Calculated properties

PBEsol gives HfZrRuCo (space group F-43m, #216) a magnetization M of 0.2 μB per atom.
PBEsol gives Fe5Rh (space group C2/m, #12) a magnetization M of 2.2 μB per atom.
HSE06 predicts that ErCoSi2 (space group Cmcm) has a magnetization M of 0.8 μB per atom.
PBEsol+SOC gives FePd6Zn5 (space group C2/m, #12) a magnetization M of 0.3 μB per atom.